First-principles data

[r2SCAN on HSE06 geometries] cubic In2O3, zinc–zinc defect pair (ZnIn–ZnIn), charge -1, spin 1/2, on the In site with 6 O at a mean 2.18 Å and the In site with 6 O at a mean 2.19 Å, about C1 symmetry, nucleus: Zn with 5 O at 2.05 to 2.16 Å, part of the defect, 2.58 Å from the atom with the most spin (remark: this charge is never the stable one; the isotropic part lacks core polarization): isotropic ⁶⁷Zn hyperfine coupling a = -16.1 MHz, axial ⁶⁷Zn hyperfine coupling b (A∥ = a + 2b) = 2.00 MHz
[B3LYP-D4/C-PCM] TS2, oxidation of Ga-P by Cl2 in water, cluster Ga(OH)2(H2O)-PH2 (model of GaP), 3 further explicit waters, etchant at 1 mol/L, multistep oxidation; at this point: Ga-P breaks: Ga-P distance (bond to the leaving group) = 3.475 Å, magnitude of the imaginary frequency = 50 cm-1
[r2SCAN meta-GGA] amorphous InGaZnO4 (cooled at 270 K/ps), Zn atom (bonded to 4 O; 2.99 Å from the defect) at an O vacancy with one H 4.0 Å away (charge -1; as H on metal; the missing O was bonded to 2 In and 1 Ga; the metals nearest to the vacant site are Zn at 1.7 Å, In at 2.0 Å, In at 2.5 Å, Zn at 3.0 Å and Ga at 3.5 Å) (remark: such values missed their lab check; a learned potential made the glass; it may ionize in a larger cell; metals trap two of the electrons, and in HSE06 such forms are almost never as stable as charge +1): quadrupole coupling C_Q of ⁶⁷Zn = 23.3 MHz, field-gradient asymmetry η = 0.54
[optB86b-vdW] monolayer GaSe-type AlS on a polar monolayer of α-In2Se3-type Ga2S3, 1×1 on 1×1 cells, the polar layer strained to fit, the polar layer's dipole towards GaSe-type AlS, which lies on its fourfold side (remark: not checked against measurements; this method probably binds layers somewhat too strongly): interlayer binding energy = 19.75 meV/Å²
[r2SCAN+rVV10] clean GaAs(110) surface, etch step *GaBr + HBr(g) → *GaBr-Br + H (on 1 As), where Br is shared with Ga (HBr splitting its H-Br bond; once the site has reacted with 1 HBr), cell area 1.35 nm² (remark: the molecule first splits at other atoms; the saddle covers only a later part of the step; charges from the smooth valence density): total Bader charge of the atoms that came from the gas (at the transition state) = -0.77 e
[r2SCAN+rVV10 on rev-vdW-DF2 geometries] clean ZrN(100) surface, ordered monolayer of the phosphonic acid C12H27O3P (R-PO(OH)2 → RPO3H* + ½ H2, R = dodecyl), 2-molecule cell, 3.82 molecules/nm² (remark: this kind of calculation missed its lab check; such changes were mostly too negative): change in work function on coating = 0.37 eV
[r2SCAN+rVV10//rev-vdW-DF2] the reaction CH3CH2OH* → CH2CH2OH* + H* on Ru(0001) precovered with 1.9 chd per nm², 1.59 nm² cell, chd: 1,3-cyclohexadiene (remark: the same calculation in rev-vdW-DF2 missed its lab check on clean surfaces' barriers; any barrier to entering the layer is left out): energy of the transition state relative to the gas-phase reactant = 0.06 eV
[PBEsol on HSE06 geometries] alpha-quartz SiO2 [P3221, No. 154], zirconium–oxygen defect pair (Zr_Si–O_i), charge +1, spin 1/2, about C1 symmetry, nucleus: Si with 4 O at 1.60 to 1.62 Å, 3.61 Å from the atom with the most spin: net spin on the atom (in its Voronoi cell) = 0.001 electrons